{"compound": "Ta4Pb4SeS7", "space_group": "Cm", "method": "MACE-MPA-0 (machine-learned potential)", "mean atomic volume [Å^3/atom]": 22.7}
{"compound": "Nb3V3CoRh", "space_group": "R3, #146", "method": "DFT-HSE06", "mean atomic volume [Å^3/atom]": 14.5}
{"compound": "SrLaTeSe", "space_group": "R3m", "method": "DFT-r2SCAN", "mean atomic volume [Å^3/atom]": 32.4}
{"compound": "La4Y4Sn3GeO2", "space_group": "Amm2, #38", "method": "DFT-PBEsol", "mean atomic volume [Å^3/atom]": 25.4}